Calculated properties

| Formula | Symmetry | System | Functional | Strain energy per atom [meV atom⁻¹] | Average in-plane normal stress (+ tensile, − compressive) [GPa] |
|---|---|---|---|---|---|
| WMo3C4 | P63/mmc | +1.2% biaxial strain in the (0001) plane | PET-OMAD-S (machine-learned potential) | 5.848 | 7.447 |